Crystal; System; Theory; Remark; ¹¹⁵In NQCC (C_Q) [MHz]
InGaZnO4 in a low-density amorphous state at 4.75 g/cm³; "In atom (bonded to 5 O; 3.77 Å from the defect) at an O vacancy holding two H (charge 0; as two H on metals; the missing O was bonded to 2 In, 1 Ga and 1 Zn; nearest metals In at 2.0 Å, Ga at 2.3 Å, In at 2.5 Å, Zn at 2.5 Å and Zn at 3.4 Å)"; LAK on r²SCAN geometries; "such values missed their lab check, which had only other elements; a learned potential made the glass"; -149